DFT results

MgHgCd$_{2}$Se$_{4}$ in No. 25
functional: DFT (PBEsol)
mean electron effective mass: 0.06 electron masses

Pt3S4Se2 in P3m1
functional: r2SCAN+rVV10
mean electron effective mass: 0.26 electron masses

CaBaPCl in No. 160
functional: GLLB-SC
mean electron effective mass: 0.55 electron masses

HfLa$_{2}$BaO$_{6}$ in No. 146
functional: rMGGAC
mean electron effective mass: 0.70 electron masses

VNa$_{3}$S$_{2}$Se$_{2}$ in No. 42
functional: OFR2
mean electron effective mass: 1.02 electron masses

NaGeAs in No. 160
functional: DFT (LDA)
remark: doubtful: the gap is so narrow that the bands may be inverted
mean electron effective mass: 0.24 electron masses

Hf3ZrCl8 in R3m
functional: r2SCAN+D3(BJ)
mean electron effective mass: 0.67 electron masses

ScAlN2 in R3m, on the lattice of GaAlN2
functional: DFT (PBEsol)
mean electron effective mass: 1.12 electron masses

TlLaS$_{2}$ in No. 160
functional: DFT (r2SCAN)
mean electron effective mass: 1.99 electron masses

SnPt$_{4}$Ti$_{4}$Si$_{3}$ in No. 215
functional: TM
mean electron effective mass: 0.57 electron masses

Pb4SSeTe2 in No. 160
functional: rMS-RPBEl
mean electron effective mass: 0.72 electron masses

CsPN2 in Fd-3m
functional: DFT (r2SCAN)
mean electron effective mass: 0.39 electron masses

BeZn3SeTe3 in Cm
functional: DFT (LDA)
mean electron effective mass: 0.12 electron masses

NaTl2InBr4 in P2/m
functional: DFT (r2SCAN)
remark: doubtful
mean electron effective mass: 0.33 electron masses

ThLi$_{2}$Rb$_{2}$O$_{4}$ in No. 12
functional: DFT (r2SCAN)
mean electron effective mass: 0.53 electron masses

HgCu$_{2}$Br$_{2}$I$_{2}$ in No. 1
functional: DFT (r2SCAN)
mean electron effective mass: 0.24 electron masses

TiSi3C4 in P3m1
functional: GFN1-xTB (tight binding)
mean electron effective mass: 1.76 electron masses

ScCdSbTe in No. 160
functional: DFT (LDA)
mean electron effective mass: 0.45 electron masses

hafnium germanate in No. 65
functional: DFT (r2SCAN)
mean electron effective mass: 0.37 electron masses

AuCs$_{3}$Br$_{2}$ in No. 139
functional: DFT (r2SCAN)
mean electron effective mass: 0.51 electron masses

Pb$_{2}$Sn$_{2}$S$_{2}$TeSe in No. 6
functional: rev-vdW-DF2
mean electron effective mass: 0.22 electron masses

Ba2AuP in R3m
functional: DFT (PBEsol)
mean electron effective mass: 0.39 electron masses

BeZnBr4 in I222
functional: DFT (LDA)
mean electron effective mass: 0.52 electron masses

GaCdNaTe$_{3}$ in No. 8
functional: DFT (LDA)
mean electron effective mass: 0.11 electron masses